According to r2SCAN ΔSCF on r2SCAN+rVV10 geometries, a C atom (bonded to 3 H and C; one of 4 alike) of intact adsorbed SiH2(NEt2)2 on bare MgO(100) (coverage 0.57 per nm²) (remark: not checked against measurements) has a ΔBE(C 1s) relative to the C bonded to 3 H and C in gaseous bis(diethylamino)silane of -0.72 eV, an initial-state part of the C 1s shift (relative to C bonded to 3 H and C in gaseous SiH2(NEt2)2) of -0.02 eV and a final-state (screening) part of the C 1s shift (relative to C bonded to 3 H and C in gaseous SiH2(NEt2)2) of -0.70 eV. At the PBEsol ΔSCF on r2SCAN+rVV10 geometries level, a C atom (bonded to 3 H and C; one of 2 alike) of intact adsorbed iPrOH on amorphous InGaZnO4 surface with OH at an areal density of 6.9 nm⁻² (adsorbate coverage of 0.86 per nm²) (remark: not checked against measurements; one small patch, and a learned potential made the glass; the surface is metastable, as it has a lower form) shows a C 1s XPS binding-energy shift relative to C bonded to 3 H and C in gaseous propan-2-ol, mean over 2 such atoms of -0.61 eV. At the PBEsol ΔSCF on r2SCAN+rVV10 geometries level, a C atom (in C2H4; bonded to 2 H and C, and to 2 W of the surface) of the adsorbed product of the step Et* → CH2=CH2* + H* (earlier: Et is adsorbed alone) on bare (110)-oriented tungsten surface (adsorbate coverage of 0.88 per nm²) (remark: not checked against measurements; the product may have lower forms) shows an EB(C 1s) + Φ(adsorbate-free surface) − EB(C 1s, C bonded to 3 H and C in C2H6 gas) of -1.55 eV. At the PBEsol ΔSCF on r2SCAN geometries level, Ir on Si's site in 4H-SiC (P63mc) (4H polytype, charge +1, on the Si site with 4 C at 1.88 to 1.89 Å, atom: C with 3 Si at 1.90 Å and 1 Ir at 1.98 Å, 2.0 Å from the defect) (remark: such values missed their lab check) shows a C 1s BE shift referenced to the same crystallographic site in the pristine host of 0.94 eV and a C 1s BE shift referenced to the mean over C sites in the pristine host of 0.91 eV. According to PBEsol ΔSCF on r2SCAN+rVV10 geometries, a C atom (bonded to 3 H and C; one of 2 alike) of intact adsorbed iPrOH on clean α-Al2O3(0001) surface (adsorbate coverage of 0.73 per nm²) (remark: not checked against measurements) has a C 1s XPS binding-energy shift relative to C bonded to 3 H and C in gaseous propan-2-ol, mean over 2 such atoms of -0.27 eV. At the PBEsol ΔSCF on r2SCAN+rVV10 geometries level, a C atom (bonded to 3 H and C; C-C 1.53 Å; one of 3 alike) of intact adsorbed Hf(NEtMe)4 on 0.25 ML O(hcp)/Ru(0001)-(2×2) (adsorbate coverage of 0.57 per nm²) (remark: not checked against measurements; the hole is probably overscreened in this small cell; a charge-transfer final state, so the main line may lie higher) shows a core-level C 1s binding-energy shift (relative to C bonded to 3 H and C in gaseous Hf(NEtMe)4, after adding the adsorbate-free surface's work function) of 0.83 eV. According to HSE06 ΔSCF on r2SCAN+rVV10 geometries, a C atom (in C12H30HfN3; bonded to 3 H and C; one of 6 alike) of the adsorbed product of the step O-H* + Hf(NEt2)4 → O-Hf(NEt2)3* + HNEt2 on α-cristobalite SiO2(101) surface with 4.9 single silanol groups per nm² (adsorbate coverage of 0.61 per nm²) (remark: not checked against measurements; the product may have lower forms) has a core-level C 1s binding-energy shift (relative to C bonded to 3 H and C in gaseous Hf(NEt2)4) of -0.18 eV. At the r2SCAN ΔSCF on r2SCAN+rVV10 geometries level, a C atom (in C12H29N3Ta; bonded to 3 H and C; one of 7 alike) of the adsorbed product of the step O-H* + Ta(NtBu)(NEt2)3 → O-Ta(NtBu)(NEt2)2* + HNEt2 on hydroxyl-covered monoclinic ZrO2(-111) with a bridging OH density of 4.5 × 10¹⁴ cm⁻² (adsorbate coverage of 0.75 per nm²) (remark: not checked against measurements; the product may have lower forms) shows a core-level C 1s binding-energy shift (relative to C bonded to 3 H and C in gaseous Ta(NtBu)(NEt2)3, C-C 1.53 Å) of -0.41 eV, an initial-state part of the C 1s shift (relative to C bonded to 3 H and C in gaseous Ta(NtBu)(NEt2)3, C-C 1.53 Å) of 0.50 eV and a final-state (screening) part of the C 1s shift (relative to C bonded to 3 H and C in gaseous Ta(NtBu)(NEt2)3, C-C 1.53 Å) of -0.91 eV. At the HSE06 ΔSCF on r2SCAN+rVV10 geometries level, a C atom (in C5H7O2; bonded to O and 2 C; one of 2 alike) of reacted acetylacetone (enol) (split into C5H7O2 (on Hf) and H (on O)) on pristine am-HfO2 surface (adsorbate coverage of 0.84 per nm²) (remark: not checked against measurements; one small patch, and a learned potential made the glass; other products may be lower; less sure, as electrons probably drifted into a level that the hole pulls down) shows a C 1s BE shift vs. C bound to O and 2 C in Hacac vapor, r(C–O) 1.25 Å, r(C–C) 1.43–1.50 Å of 0.22 eV. According to PBEsol ΔSCF on r2SCAN+rVV10 geometries, a C atom (bonded to H, 2 C and Pt; one of 3 alike) of intact adsorbed Pt(MeCp)Me3 on 0.25 ML O(fcc)/Ir(111)-(2×2) (adsorbate coverage of 0.98 per nm²) (remark: not checked against measurements) has a core-level C 1s binding-energy shift (relative to C bonded to H, 2 C and Pt in gaseous Pt(MeCp)Me3, a mean over 3 such atoms, after adding the adsorbate-free surface's work function) of 0.09 eV. According to r2SCAN ΔSCF on r2SCAN+rVV10 geometries, a C atom (bonded to 3 H and Ga; one of 3 alike) of intact adsorbed GaMe3 on β-Si3N4(0001) with 6.0 OH and 6.0 NH per nm² (coverage 0.67 per nm²) (remark: not checked against measurements; the surface is metastable, as it has a lower form) has an EB(C 1s) − EB(C 1s, C bonded to 3 H and Ga in gas-phase GaMe3) of -0.78 eV, an initial-state term of the C 1s core-level shift versus C with 3 H and Ga neighbours in GaMe3 vapour of 0.14 eV and a ΔEFS for C 1s relative to C bonded to 3 H and Ga in gaseous GaMe3 of -0.92 eV. According to r2SCAN ΔSCF, a substitutional Bi impurity complexed with a substitutional C impurity in Ge (at the measured lattice, charge -1, atom: C with 3 Ge at 1.98 to 2.00 Å, part of the defect) (remark: such values missed their lab check; one k-point can split like atoms by about 0.3 eV; less sure, as charge may have moved towards the hole) has a C 1s core-level binding energy shift relative to substitutional C on the Ge site in charge state 0 of -1.61 eV and a final-state relaxation contribution to the C 1s BE shift (reference: C on the Ge sublattice at charge 0) of -0.25 eV. At the HSE06 ΔSCF on r2SCAN+rVV10 geometries level, a C atom (in C8H23HfN4; bonded to 2 H and N, and to C of the surface) of reacted Hf(NMe2)4 (split into C8H23HfN4 (on C) and H (on C)) on clean diamond C(100)(2×1), symmetric-dimer reconstruction (adsorbate coverage of 0.99 per nm²) (remark: not checked against measurements; other products may be lower) shows a core-level C 1s binding-energy shift relative to C bonded to 3 H and N in gaseous Hf(NMe2)4, a mean over 8 such atoms of 0.28 eV. At the r2SCAN ΔSCF on HSE06 geometries level, a C atom (bonded to 3 Si at 1.86 to 1.95 Å and 1 P at 1.89 Å; bonded to the added P; 1.4 Å into the 4H-SiC from the interface at the Si face (0001) of 4H-SiC) at a Si dangling bond (backed by three C) with P in place of the Si (charge 0; 0.6 Å into the 4H-SiC from the interface at the Si face (0001) of 4H-SiC) in a stack of SiO2/4H-SiC (polar faces) (remark: atoms' shifts narrowly missed their lab check; one small model of the interface) shows a C 1s BE shift vs. the same atom without the defect of 0.41 eV. At the PBEsol ΔSCF on r2SCAN+rVV10 geometries level, a C atom (bonded to 2 H, C and Al; one of 3 alike) of intact adsorbed AlEt3 on Si(100)-(2×1), with one NH2 and one H on each dimer, and every NH2 on the same side of the row (coverage 0.85 per nm²) (remark: not checked against measurements) shows a C 1s binding energy minus that of C with bonds to 2 H, C and Al in triethylaluminium vapour of -2.12 eV. According to PBEsol ΔSCF on r2SCAN+rVV10 geometries, a C atom (in C2H6In; bonded to 3 H and In; C-In 2.18 Å) of the adsorbed product of the step O-H* + InMe3 → O-InMe2* + CH4 on hydroxylated bixbyite Y2O3(111), with 3.1 bridging OH per nm² (coverage 0.52 per nm²) (remark: not checked against measurements; the product may have lower forms) has a C 1s core-level shift relative to C bonded to 3 H and In in gas-phase InMe3 of -1.18 eV. According to r2SCAN ΔSCF on r2SCAN+rVV10 geometries, a C atom (in C5HF6O2; bonded to H and 2 C) of reacted hexafluoroacetylacetone (enol) (split into C5HF6O2 (on Cu) and H (on O)) on clean (111) surface of Cu2O (adsorbate coverage of 0.81 per nm²) (remark: not checked against measurements; another termination may be more stable; the surface is metastable, as it has a lower form; includes a rearrangement of the slab; other products may be lower; less sure, as electrons probably drifted into a level that the hole pulls down) has a C 1s XPS chemical shift with respect to gaseous hfacH (C bonded to H and 2 C) of -2.11 eV and a final-state (screening) part of the C 1s shift (relative to C bonded to H and 2 C in gaseous Hhfac) of -2.08 eV. According to r2SCAN ΔSCF on r2SCAN+rVV10 geometries, a C atom (in C2H5; bonded to 2 H and C, and to 2 Cu of the surface) of the adsorbed product of the step ZnEt2 → ZnEt* + Et* on bare (110)-oriented copper surface (adsorbate coverage of 0.93 per nm²) (remark: not checked against measurements; the product may have lower forms) has a C 1s CLS (reference: C bonded to 3 H and C in gas-phase Et2Zn, work function φ of the adsorbate-free surface added) of -2.46 eV, an initial-state part of the C 1s shift (relative to C bonded to 3 H and C in gaseous ZnEt2, after adding the adsorbate-free surface's work function) of 1.04 eV and a final-state (screening) part of the C 1s shift (relative to C bonded to 3 H and C in gaseous ZnEt2, after adding the adsorbate-free surface's work function) of -3.50 eV. According to HSE06 ΔSCF on r2SCAN+rVV10 geometries, a C atom (in C6H16HfN2; bonded to 2 H, N and C; one of 2 alike) of the adsorbed product of the step O-H* + O-Hf(NEtMe)3* → (O)2Hf(NEtMe)2* + HNEtMe (earlier: Hf(NEtMe)4 binds at O-H and loses NEtMe as HNEtMe) on amorphous Ta2O5 surface with OH at an areal density of 4.7 nm⁻² (adsorbate coverage of 0.79 per nm²) (remark: not checked against measurements; one small patch, and a learned potential made the glass; the surface is metastable, as it has a lower form; the product may have lower forms) has a ΔBE(C 1s) vs. gas-phase TEMAHf (reference C bonded to 2 H, N and C) of -0.45 eV. At the PBEsol ΔSCF on r2SCAN+rVV10 geometries level, a C atom (bonded to 3 H and C) of intact adsorbed acetic acid on unfunctionalized (0001) face of hexagonal La2O3 (adsorbate coverage of 0.83 per nm²) (remark: not checked against measurements; at best metastable, as a reacted form is lower; a little less sure, as it converged slowly) shows a C 1s binding energy shift relative to C bonded to 3 H and C in gas-phase AcOH of -2.25 eV. At the HSE06 ΔSCF on r2SCAN+rVV10 geometries level, a C atom (in C5H7O2, which has no bond to the surface; bonded to 3 H and C; one of 2 alike) of reacted acetylacetone (enol) (split into C5H7O2 (with no bond to the surface) and H (on N)) on AlN(10-10) with coadsorbed NH2 and H, one on each first-layer Al and N atom, respectively (adsorbate coverage of 1.08 per nm²) (remark: not checked against measurements; other products may be lower) shows a core-level C 1s binding-energy shift relative to C bonded to 3 H and C in gaseous Hacac, a mean over 2 such atoms of -1.75 eV. According to HSE06 ΔSCF on r2SCAN+rVV10 geometries, a C atom (in CH3; bonded to 3 H, and to Si of the surface) of reacted AlMe2(OiPr) (split into C4H10AlO (on Ge and Si) and CH3 (on Si)) on clean p(2×2)-reconstructed Si0.5Ge0.5(100) surface with asymmetric dimers (adsorbate coverage of 0.82 per nm²) (remark: not checked against measurements; one random arrangement of the alloy; other products may be lower) has a ΔBE(C 1s) vs. C bonded to 3 H and Al in AlMe2(OiPr)(g) of -0.70 eV. At the r2SCAN ΔSCF on r2SCAN+rVV10 geometries level, a C atom (bonded to H, N and C, and to Ta of the surface; C-N 1.40 Å, C-C 1.43 Å, C-surface Ta 2.27 Å) of intact adsorbed pyridine on bare (110)-oriented tantalum surface (adsorbate coverage of 0.81 per nm²) (remark: not checked against measurements) shows a core-level C 1s binding-energy shift (relative to C bonded to H, N and C in gaseous pyridine, after adding the adsorbate-free surface's work function) of -1.27 eV, an initial-state part of the C 1s shift (relative to C bonded to H, N and C in gaseous pyridine, after adding the adsorbate-free surface's work function) of 1.82 eV and a final-state (screening) part of the C 1s shift (relative to C bonded to H, N and C in gaseous pyridine, after adding the adsorbate-free surface's work function) of -3.09 eV. At the HSE06 ΔSCF on r2SCAN+rVV10 geometries level, a C atom (bonded to 3 H and C) of intact adsorbed BuSH on bare (101) surface of anatase TiO2 (adsorbate coverage of 0.86 per nm²) (remark: not checked against measurements) shows a core-level C 1s binding-energy shift (relative to C bonded to 3 H and C in gaseous BuSH) of -0.50 eV. At the r2SCAN ΔSCF on r2SCAN+rVV10 geometries level, a C atom (in C4H10AlO; bonded to 3 H and C; 2.6 Å above the adsorbate-free surface's top heavy atom) of reacted AlMe2(OiPr) (split into C4H10AlO (on Ga and O) and CH3 (on Ga)) on bare β-Ga2O3(010) (coverage 0.73 per nm²) (remark: not checked against measurements; the surface is metastable, as it has a lower form; other products may be lower) shows a chemical shift of the C 1s binding energy against C with 3 H and one C as neighbours in the free AlMe2(OiPr) molecule of 0.02 eV, an initial-state part of the C 1s shift (relative to C bonded to 3 H and C in gaseous AlMe2(OiPr)) of 1.09 eV and a C 1s final-state (relaxation) shift relative to C bonded to 3 H and C in gas-phase DMAI of -1.07 eV. According to PBEsol ΔSCF on r2SCAN+rVV10 geometries, a C atom (bonded to 3 H and C; one of 2 alike) of intact adsorbed iPrOH on TiSi2(001) (Strukturbericht C54, clean surface) (adsorbate coverage of 0.64 per nm²) (remark: not checked against measurements; the thin slab distorts; the surface is metastable, as it has a lower form; the hole is probably overscreened in this small cell) has a core-level C 1s binding-energy shift (relative to C bonded to 3 H and C in gaseous iPrOH, a mean over 2 such atoms, after adding the adsorbate-free surface's work function) of -0.77 eV. At the r2SCAN ΔSCF on r2SCAN+rVV10 geometries level, a C atom (bonded to H and 2 C; one of 3 alike) of intact adsorbed MgCp2 on clean (100) surface of TiN (adsorbate coverage of 0.86 per nm²) (remark: not checked against measurements; partly dissociated, with a bond stretched by over 18%) shows a core-level C 1s binding-energy shift (relative to C bonded to H, 2 C and Mg in gaseous MgCp2, after adding the adsorbate-free surface's work function) of -2.46 eV, an initial-state part of the C 1s shift (relative to C bonded to H, 2 C and Mg in gaseous MgCp2, after adding the adsorbate-free surface's work function) of -0.12 eV and a final-state (screening) part of the C 1s shift (relative to C bonded to H, 2 C and Mg in gaseous MgCp2, after adding the adsorbate-free surface's work function) of -2.34 eV. According to PBEsol ΔSCF on r2SCAN+rVV10 geometries, a C atom (in C2H5; bonded to 3 H and C; one of 2 alike) of reacted GaEt3 (split into C2H5Ga (on Pd) and 2 × C2H5 (on Pd)) on bare Pd(111) (coverage 0.95 per nm²) (remark: not checked against measurements; other products may be lower) has a C 1s core-level shift vs. C bonded to 3 H and C in gaseous TEGa (adsorbate-free surface work function added) of -1.06 eV.